First-principles data

Q: What does DFT-PBE give for orthorhombic SnZrPb$_{2}$O$_{6}$ [Amm2] (+1% isotropic strain within the (001) plane)?
A: The average electron effective mass is 0.33 m₀.

Task: estimate the DFT-PBE result for hexagonal lanthanum sesquioxide (uniaxial strain ∥ [1$\bar{1}$00]: -2%) (remark: doubtful).
Answer: average electron effective mass 1.49 m₀

Q: What does GFN1-xTB (tight binding) give for tetragonal Cu$_{5}$Cl$_{4}$Br [I4/mmm]?
A: The average electron effective mass is 0.28 m₀.

Task: estimate the DFT-PBEsol result for BaY2HfO6 [R32].
Answer: average electron effective mass 0.48 m₀

Task: estimate the DFT-r2SCAN result for GaAl2Sb3 [I-4m2] (+1% uniaxial strain along [001], other dimensions held).
Answer: average electron effective mass 0.11 m₀

Task: estimate the PBEsol+D3(BJ) result for orthorhombic Zn$_{3}$HgSe$_{2}$Te$_{2}$ [Pmm2].
Answer: average electron effective mass 0.04 m₀

Q: What does PBE+D3(BJ) give for tetragonal PbSi$_{5}$N$_{8}$ [I$\bar{4}$]?
A: The average electron effective mass is 0.55 m₀.

Task: estimate the DFT-PBEsol result for trigonal cadmium monosulfide (CdS) [P3m1] (-1.5% isotropic strain within the (0001) plane).
Answer: average electron effective mass 0.11 m₀
In the lab, unstrained CdS (phase not stated) shows an electron mass of 0.2 m_e (isotropic).

Q: What does DFT (LDA) give for Ga3AlSb4 [Amm2] (remark: doubtful: the gap is so narrow that the bands may be inverted)?
A: The average electron effective mass is 0.02 m₀.

Q: What does GFN1-xTB (tight binding) give for tetragonal SnSi$_{3}$Ge$_{4}$ [P$\bar{4}$m2] (uniaxial strain ∥ [001]: -1.6%) (remark: doubtful: the gap is so narrow that the bands may be inverted)?
A: The average electron effective mass is 0.30 m₀.

Q: What does DFT-PBEsol give for tetragonal lithium scandium oxide (LiScO$_{2}$) [I4$_{1}$/amd]?
A: The average electron effective mass is 0.68 m₀.

Task: estimate the DFT-PBEsol result for a two-dimensional (2D) nanosheet of gallium monosulfide (GaS).
Answer: average electron effective mass 0.21 m₀